DFT results

- SiC (F-43m, No. 216), Si_C at the C core of the Lomer edge dislocation, Burgers vector 1/2⟨110⟩, line along ⟨110⟩, glide plane (001), core structure: 5/7 ring, one defect per 12.3 Å of line: HSE06 on r2SCAN geometries (remark: the same calculation in r2SCAN missed its lab check in Si; the crystal between the cell's cores is strongly sheared) binding energy to the dislocation in charge state 0 (positive = attractive) 2.17 eV, binding energy to the dislocation in charge state +1 (positive = attractive) 2.34 eV
- GaAs (F-43m, No. 216), interstitial H atom at the Ga-type core of a perfect 60-degree dislocation, Burgers vector 1/2⟨110⟩, line along ⟨110⟩, glide plane (111), core structure: glide set, with a 5/7 ring and a single period, one defect per 16.0 Å of line: dielectric-dependent r2SCAN hybrid on r2SCAN geometries (remark: the same calculation in r2SCAN missed its lab check in Si; includes the potential of a charged line, which depends on the cell) segregation energy from the bulk (charge state +1) to the dislocation core (charge state -1), Fermi level at mid-gap, sign chosen so that positive means attraction 1.31 eV
- Si (Fd-3m, No. 227), Be_Si at the perfect screw dislocation, Burgers vector 1/2⟨110⟩, line along ⟨110⟩, core structure: glide set, reconstructed with a double period, one defect per 15.4 Å of line: dielectric-dependent r2SCAN hybrid on r2SCAN geometries (remark: the same calculation in r2SCAN missed its lab check) segregation energy from the bulk (charge state -2) to the dislocation core (charge state -1), Fermi level at mid-gap, sign chosen so that positive means attraction 0.48 eV
- InP (F-43m, No. 216), Te_P at the P core of the 90° Shockley partial dislocation, Burgers vector 1/6⟨112⟩, line along ⟨110⟩, glide plane (111), core structure: glide set, with the double-period reconstruction, one defect per 16.7 Å of line: DFT (r2SCAN) (remark: this method missed its lab check in Si; includes the potential of a charged line, which depends on the cell) dislocation binding energy for a Fermi level 0.49 eV above the valence band maximum, positive if attractive -0.01 eV, dislocation binding energy for a Fermi level 1.03 eV above the valence band maximum, positive if attractive 0.75 eV